DFT results

1. In₂N₅Sc₂Y in Immm: r2SCAN cell volume per atom 12.6 Å³ per atom
2. Ba₃Cu₄La in P4/mmm: r2SCAN cell volume per atom 28.8 Å³ per atom